Calculated properties

AuPtSr4 in P4/mmm, No. 123
functional: DFT-LDA
volume: 32.1 Å³/atom